Simulation summary

r2SCAN+rVV10 run on Pb3Ti2O7 (Cmc21, #36) finished: energy of formation = -2.34 eV/atom
DFT (r2SCAN) run on Sr2BeSi3 (P3m1) finished: energy of formation = -0.37 eV/atom
a calculation of effective masses (r2SCAN on HSE06's structure, without spin-orbit coupling) run on BaSrBiTaO6 (P21, #4) finished: hole mass in the lightest direction = 0.68 mₑ, hole mass in the heaviest direction = 1.40 mₑ, holes' distance to the next band at their edge = 0.00 eV, electrons' least distance to the next band, among the states near their edge = 0.16 eV, holes' least distance to the next band, among the states near their edge = 0.00 eV, distance from the electrons' edge to the other spin's = 0.00 eV
r2SCAN+rVV10 run on GaSeBr (P3m1, #156) finished: density = 4.64 g/cm³, energy above competing phases = 13 meV/atom, cohesive energy = 3.22 eV/atom; vs measured: GaSeBr (phase not stated): density 3.96 g/cm³
DFT (r2SCAN) run on CaCd2As2 (P-3m1) (remark: without LO-TO splitting) finished: top optical phonon = 188 cm-1
r2SCAN+rVV10 with independent particles and HSE06's gap, where absorption reaches 1 per μm run on Sr3NbSb3O (Pnma, #62) (remark: by direct transitions alone, 0.15 eV above the indirect gap) finished: photon energy at which absorption reaches 1 per μm = 1.42 eV
vdW-DF-cx run on AgAuBr2 (Pccm) finished: volume = 26.2 Å³/atom
DFT (r2SCAN) run on K2TeI4 (P4/mmm, #123), spin-paired calculation finished: energy of formation = -1.01 eV/atom
DFT (r2SCAN) run on Rb2NbO3(OH) (P1, #1) finished: density = 4.34 g/cm³, energy above competing phases = 17 meV/atom, cohesive energy = 4.93 eV/atom
the Bethe-Salpeter equation (on r2SCAN's bands) run on AlN finished: total oscillator strength of the first bright exciton = 0.85 per nm³, best-polarised oscillator strength of the first bright exciton = 2.6 per nm³, binding energy of the lowest singlet exciton by the Bethe-Salpeter equation = 0.220 eV, height of the first bright exciton above the lowest singlet = 0.000 meV, separation of the lowest singlet from the first that isn't dark = 0.000 meV; vs measured: exciton binding energy 48 meV (A exciton)
a calculation of effective masses (r2SCAN on HSE06's structure, without spin-orbit coupling) run on Cd2P3Cl (C2/c, #15) finished: hole mass in the lightest direction = 0.40 mₑ, hole mass in the heaviest direction = 0.81 mₑ, holes' distance to the next band at their edge = 0.82 eV, electrons' least distance to the next band, among the states near their edge = 1.03 eV, holes' least distance to the next band, among the states near their edge = 0.46 eV, mean mass of the heavier carrier in r2SCAN = 0.60 mₑ
r2SCAN, of the electrons alone, at long wavelengths run on PbBi2Te2Se2 (R-3m, #166) finished: birefringence = 0.663, refractive index = 4.333
r2SCAN+rVV10 run on NaLaGeSe4 (P21, #4) finished: energy of formation = -1.29 eV/atom
r2SCAN+rVV10 run on Rb2Mg2Cr3O12 (P213, #198) finished: volume = 14.6 Å³/atom
DFT (PBEsol) run on Cu3In2Ga (P6/mmm, #191) finished: density = 7.93 g/cm³, states at Fermi level = 0.32 per eV per atom
r2SCAN+U+rVV10 run on MnBr2 (Fd-3m, #227) finished: density = 4.40 g/cm³; vs measured: MnBr2 (hexagonal, P-3m1): density 4.39 g/cm³
HSE06, on the structure from r2SCAN+rVV10 run on InSb finished: electronic permittivity in HSE06 = 14.08; vs measured: electronic permittivity 15.6 (cubic)
DFT (r2SCAN) run on BaNi2Ge (P63/mmc, #194) finished: energy of formation = -0.37 eV/atom
DFT (r2SCAN) run on BaLaGaO4 (I4mm, #107) finished: electronic permittivity = 4.46, lowest optical vibration at Γ = 85 cm⁻¹, highest vibration at Γ, with the longitudinal shift = 622 cm⁻¹, mean frequency of the polar vibrations = 119 cm⁻¹
r2SCAN+rVV10 run on Ho2CuSb4 (Amm2) finished: energy of formation = -0.50 eV/atom
DFT (r2SCAN) run on Rb2HfP2 (Ibam) finished: net moment = 0.00 μB/atom
r2SCAN+rVV10 run on TlTe2 (P-3m1, #164) finished: density = 8.15 g/cm³, energy above competing phases = 174 meV/atom, cohesive energy = 2.47 eV/atom, states at Fermi level = 0.59 per eV per atom
r2SCAN+rVV10 run on SrB2O4 (Pbcn, #60) finished: net moment = 0.00 μB/atom
hybrid DFT (HSE06) run on SrAlSiH (P3m1, #156) finished: net moment = 0.00 μB/atom
DFT (r2SCAN) run on Mo2Sb3BO12 (C2/c, #15) finished: volume = 12.9 Å³/atom
DFT (r2SCAN) run on MgTe2O5 (Pbcn, #60) finished: density = 5.11 g/cm³, energy above competing phases = 10 meV/atom, cohesive energy = 4.16 eV/atom
DFT (r2SCAN) run on NaV2ReO9 (P4/n, #85) finished: net moment = 0.00 μB/atom
DFT (r2SCAN) run on CaCu4Zn (P-6m2) finished: net moment = 0.00 μB/atom
hybrid DFT (HSE06) run on HfSnO4 (Cmmm, #65) finished: energy of formation = -2.64 eV/atom
DFT (r2SCAN) run on YPaPoO6 (C2/m, #12) finished: electronic permittivity = 5.91, lowest optical vibration at Γ = -75 cm⁻¹, highest vibration at Γ, with the longitudinal shift = 629 cm⁻¹
DFT-LDA run on PbI2 (P-3m1, #164) finished: electronic permittivity = 7.02, lowest optical vibration at Γ = 66 cm⁻¹, highest vibration at Γ, with the longitudinal shift = 126 cm⁻¹; vs measured: electronic permittivity 6.1 (2H, in the basal plane)
DFT (r2SCAN) run on WRhPt (Pnma, #62) finished: density = 18.11 g/cm³, energy above competing phases = -13 meV/atom, cohesive energy = 6.67 eV/atom, states at Fermi level = 0.51 per eV per atom